Cd2Ge2AsP3 (C2), +2% uniaxial strain along [100]; vdW-DF-cx; energy difference ΔE with respect to the unstrained lattice: 2.048 meV per atom; stress along the uniaxial loading direction (positive for tension): 1.400 GPa
Sc2Cu2S2TeSe (Cm); hybrid DFT (HSE06); a-axis lattice constant: 14.29 angstrom; lattice constant b: 3.829 angstrom; c lattice constant: 6.749 angstrom; mass per unit volume: 4.790 g/cm3; average nearest-neighbor distance ⟨d_NN⟩: 2.440 angstrom; lattice parameter β (conventional cell): 113.7 deg
Ga2Al5P4Bi3 (No. 160); PET-OMat-S (machine-learned potential); Hill shear modulus: 26.36 GPa; E_VRH: 67.90 GPa; elastic constant C11: 86.18 GPa; elastic constant C12: 31.63 GPa; elastic constant C13: 35.69 GPa; elastic constant C33: 104.8 GPa
Mg4AgPt3Sb4 (No. 215); DFT (PBEsol); mean atomic volume: 21.1 Å3/atom